Calculated properties

compound  symmetry  functional  remark  lowest photon energy with direct absorption coefficient α_dir ≥ 1 μm⁻¹ [eV]  calculated optical absorption onset relative to Eg [eV]  lowest photon energy with direct absorption coefficient α_dir ≥ 10 μm⁻¹ [eV]  absorption coefficient at 589 nm from direct transitions [per μm]  ideal solar cell efficiency η (thickness L = 0.5 μm, direct absorption) [%]
rhombohedral Cs2Zn(CO3)2  R-3m  r²SCAN+rVV10 shifted to the HSE06 gap  -  6.54  1.30  6.82  0.00  0.0
hexagonal Ca3Mn(SO4)2(OH)6·3H2O  P6_3/mmc  r²SCAN+U shifted to the HSE06 gap  -  4.91  0.28  5.30  0.00  0.0
monoclinic Ca5Si2N6  C2/m  r²SCAN shifted to the HSE06 gap  -  3.76  0.04  4.54  0.00  0.4
monoclinic calcium fluorotitanate  C2/m  r²SCAN shifted to the HSE06 gap  -  7.21  0.13  7.59  0.00  0.0
orthorhombic RbInBr2  Pmmn  r²SCAN+rVV10 shifted to the HSE06 gap  -  3.35  0.09  3.48  0.00  1.9
orthorhombic LiLuMnO3  Cmcm  r²SCAN+U shifted to the HSE06 gap  -  3.04  0.15  4.43  0.00  3.7
monoclinic C5H3ClCuN2O2  Pc  r²SCAN+rVV10 shifted to the HSE06 gap  -  3.51  0.06  4.36  0.00  0.6
tetragonal MgInAlO4  P4_122  r²SCAN shifted to the HSE06 gap  -  5.16  0.70  5.54  0.00  0.0
monoclinic Rb3TbAc2Se6  C2/m  r²SCAN+rVV10 shifted to the HSE06 gap  4f levels left out  3.42  0.32  3.59  0.00  1.5
Ca2SiO4  P21/c  r²SCAN shifted to the HSE06 gap  -  7.12  0.61  7.69  0.00  0.0
rhombohedral CmSI  R-3m  r²SCAN+rVV10 shifted to the HSE06 gap  -  3.65  0.27  3.90  0.00  0.8
trigonal ZnInSbF6  P3  r²SCAN+rVV10 shifted to the HSE06 gap  -  3.74  0.17  4.06  0.00  0.4
monoclinic RbNb(AsO4)2  C2/m  r²SCAN shifted to the HSE06 gap  -  4.34  0.21  4.96  0.00  0.0
triclinic C12H17BrO2  P-1  r²SCAN+rVV10 shifted to the HSE06 gap  -  4.48  0.05  6.15  0.00  0.0
monoclinic CaTi(PO4)2  C2/m  r²SCAN shifted to the HSE06 gap  -  4.16  0.08  4.75  0.00  0.0
ferroelectric monobasic potassium phosphate  -  r²SCAN shifted to the HSE06 gap  -  7.94  0.53  9.11  0.00  0.0